First-principles data

With PBEsol, we obtain for HfO2: monoclinic HfO2 with 1 F and 2 H added, and 1 O removed, in charge state +1, structure 4009b1 an energy from the start of -0.38 eV.
Calculations on Si: silicon with 2 O and 1 Si added, structure 7d0e8b with PBEsol yield an energy from the start of -0.48 eV.
Calculations on Al2O3: α-Al2O3 with 4 N added and 2 O removed, in charge state −2, structure 07de19 with PBEsol yield an energy from the start of -0.71 eV.